B₄N₃Sb (space group Imm2, #44) by PBE+D3(BJ) => density 3.198 g/cm³, ⟨d_NN⟩ 1.493 Å, unit-cell parameter a 2.648 Å, unit-cell parameter b 12.89 Å, unit-cell parameter c 6.298 Å, average of the 3 shortest interatomic distances from the Sb site 2.320 Å
Co₃NiSi₈ (space group Pm-3m, #221), -4.5% biaxial strain in the (110) plane by PBE => density 5.228 g/cm³, ⟨d_NN⟩ 2.245 Å, minimum first-shell coordination distance d_min of Co 2.243 Å, d_max from Co to its first coordination shell 2.316 Å, lattice strain Δd/d_0 of the (110) planes 3.513 %
Li₅OP (space group F-43m, #216) by PBEsol => density 1.352 g/cm³, ⟨d_NN⟩ 2.049 Å, unit-cell parameter a 7.376 Å, average of the 16 shortest interatomic distances from the P site 3.086 Å
N₂OSiZr (space group Cc, #9) by PBEsol => density 3.541 g/cm³, ⟨d_NN⟩ 1.730 Å, unit-cell parameter a 10.12 Å, unit-cell parameter b 5.668 Å, unit-cell parameter c 5.345 Å, β angle of the conventional unit cell 91.33 degrees
AlAsO4 (space group P3121) by r2SCAN => density 3.335 g/cm³, ⟨d_NN⟩ 1.693 Å, unit-cell parameter a 5.036 Å, unit-cell parameter c 11.28 Å, average of the 4 shortest interatomic distances from the As site 1.683 Å [measured: density 3.32 g/cm³ (alarsite), a = 5.04, c = 11.24 Å (hexagonal)]
Co₅Ge₂Pd₃Si₂ (space group Pmm2, #25) by PBE => density 8.931 g/cm³, ⟨d_NN⟩ 2.375 Å, unit-cell parameter a 3.967 Å, unit-cell parameter b 5.258 Å, unit-cell parameter c 7.268 Å, average distance from the Pd site to its first coordination shell 2.721 Å
rock-salt KBr (space group Fm-3m) by r2SCAN => density 2.739 g/cm³, ⟨d_NN⟩ 3.304 Å, unit-cell parameter a 6.608 Å, average of the 6 shortest interatomic distances from the K site 3.304 Å [measured: density 2.75 g/cm³ (NaCl type, 293 K, X-ray), a = 6.6 Å (NaCl type, 298 K)]
AgVP2 (space group R-3m) by PBEsol => density 6.248 g/cm³, ⟨d_NN⟩ 2.482 Å, unit-cell parameter a 2.945 Å, unit-cell parameter c 23.44 Å, average of the 6 shortest interatomic distances from the V site 2.367 Å